Simulation summary

Crystal, Symmetry, System, Method, Remark, E_f [eV]
MgGa5, C2/m, "neutral B interstitial (B_i), 36-atom cell, Mg-rich", DFT (LDA), doubtful: it includes the strain energy of another functional's geometry, 1.44